Computed values

r²SCAN gives orthorhombic BeSrAs2 (space group Fmm2, #42) a reflectance at 450 nm of 30 %, a reflectance at 550 nm of 36 %, a reflectance at 633 nm of 36 % and a reflectance at 650 nm of 36 %.
r²SCAN gives Cs2LiAgF6 (space group P-3m1) an onset of opposite-spin states below the top of the valence band of 0.89 eV and an energy separation between the spin-up and spin-down conduction band minima of 4.93 eV.
r2SCAN+rVV10 predicts that orthorhombic SiS2 (space group Ibam) has an average Bader charge of Si of 2.71 e and an average Bader charge of S of -1.36 e.
r²SCAN gives tetragonal Pt2HoSi2 (space group P4/nmm, #129) a Ho-5d N(EF) per eV per Ho atom of 0.62, a Pt-5d N(EF) per eV per Pt atom of 0.33 and a Si-3p N(EF) per eV per Si atom of 0.31.
r²SCAN gives hexagonal MoZrP (space group P-62m, #189) a σ_abs/V for a small spherical nanoparticle in water at λ = 400–700 nm of 7.4 μm²/μm³ and a σ_abs/V for a small spherical nanoparticle in water at λ = 700–1350 nm of 3.6 μm²/μm³.
r²SCAN predicts that orthorhombic Ir2MgLa2 (space group Immm, #71) has a La-5d N(EF) per eV per La atom of 0.78, a La-4f N(EF) per eV per La atom of 0.068 and an Ir-5d N(EF) per eV per Ir atom of 0.32.
r²SCAN predicts that Y2NiAu (space group Amm2) has a resistivity–mean free path product along the worst axis of 25.0 ×10⁻¹⁶ Ω m².
r2SCAN+rVV10 predicts that trigonal PuKRbCl6 (space group P-31c, #163) has a local magnetic moment on Pu of 3.85 μB.
r²SCAN predicts that orthorhombic AlCo2Pr2 (space group Immm, #71) has an Im ε_inter at ħω = 0.5 eV of 47, an Im ε_inter at ħω = 0.75 eV of 40, an Im ε_inter at ħω = 1 eV of 40, an Im ε_inter at ħω = 1.25 eV of 36, an Im ε_inter at ħω = 1.5 eV of 29 and an Im ε_inter at ħω = 2 eV of 19.
r²SCAN predicts that Sc5NbC4 (space group C2/m) has a reflectance at 450 nm of 31 %, a reflectance at 550 nm of 42 %, a reflectance at 633 nm of 51 % and a reflectance at 650 nm of 51 %.
r2SCAN+U predicts that TlInPuCl6 (space group Pc) has an occupation n_6d per Pu atom of 2.2, an occupation n_5f per Pu atom of 4.8, a band center ε_5f − E_VBM of occupied Pu states of -2.05 eV, an occupation n_3p per Cl atom of 5.3 and a band center ε_3p − E_VBM of occupied Cl states of -2.00 eV.
r²SCAN predicts that Nb4AuC2Se (space group P-6m2) has a Re(ε) at 633 nm of -0.55 and an ε2 at 633 nm of 19.
r2SCAN+U shifted to the HSE06 gap predicts that triclinic W4Mn4La3Sr5O24 (space group P1, #1) has a calculated absorption edge offset above Eg of 0.28 eV, a photon energy at which the direct absorption coefficient reaches 10 μm⁻¹ of 4.08 eV, an α_direct at λ = 589 nm of 1.8 per μm and an ideal solar cell efficiency for a 0.5 μm thick absorber with direct absorption only of 24.0 %.
r²SCAN gives orthorhombic CuLa4N (space group Pmmn, #59) an electric field gradient (EFG) Vzz at copper nuclei of 5.78 ×10²¹ V/m², an asymmetry parameter of the electric field gradient at Cu of 0.78, a magnitude of CQ(Cu) of 30.8 MHz, a maximum copper nuclear quadrupole resonance (NQR) frequency of 16.9 MHz, an electric field gradient (EFG) Vzz at nitrogen nuclei of 1.63 ×10²¹ V/m² and an asymmetry parameter of the electric field gradient at N of 0.35.
r²SCAN predicts that monoclinic Rh2Ca5 (space group C2/c, #15) has an average Bader volume of Ca of 18.0 Å³ and an average Bader volume of Rh of 53.2 Å³.
r²SCAN predicts that tetragonal Y2O6S (space group I-42m, #121) has an effective mass of conduction electrons within the a–b plane of 0.82 mₑ and an electron mass parallel to the c-axis of 5.8 mₑ.
r²SCAN predicts that tetragonal IrCo4Fe (space group P4/mmm, #123) has a logarithmic volume derivative of the magnetic moment of 0.42 and an inverse volume compressibility of 214 GPa.
r²SCAN predicts that monoclinic Pd2CoTe4 (space group C2/m, #12) has an electric field gradient (EFG) Vzz at cobalt nuclei of -4.05 ×10²¹ V/m², an asymmetry parameter of the electric field gradient at Co of 0.31, a magnitude of CQ(Co) of 41.1 MHz, a maximum cobalt nuclear quadrupole resonance (NQR) frequency of 8.73 MHz, an electric field gradient (EFG) Vzz at palladium nuclei of 0.60 ×10²¹ V/m² and an asymmetry parameter of the electric field gradient at Pd of 0.89.
r²SCAN predicts that tetragonal In2Au2Ac (space group I4/mmm, #139) has an average Bader volume of Ac of 26.4 Å³, an average Bader volume of Au of 27.4 Å³ and an average Bader volume of In of 21.8 Å³.
r2SCAN+rVV10 predicts that CsSr2Cl5 (space group Immm) has an effective mass of electrons of 0.78 mₑ.
r2SCAN+U predicts that monoclinic VZrSr2O6 (space group P21/c, #14) has a local magnetic moment on V of 0.79 μB.
r²SCAN gives rhombohedral Y8CSe3S4 (space group R-3m, #166) an Im ε_inter at ħω = 3 eV of 2.8 and an Im ε_inter at ħω = 5 eV of 5.5.
r2SCAN+rVV10 gives trigonal Cr2NiTe6 (space group P-31m, #162) a net magnetic moment μ of 0.00 Bohr magnetons per atom.
r2SCAN+SOC predicts that TlHgRhF6 (space group P312) has a r2SCAN+SOC band gap of 1.84 eV.